Simulation summary

compound; space group; case; functional; remark; surface energy [J/m²]
CsSnTe2; P4/nmm; (203) surface plane; r²SCAN+rVV10; perhaps lowered by a distortion; 0.17
Y2SbO2; I4/mmm; (101) surface; DFT-r2SCAN; -; 0.78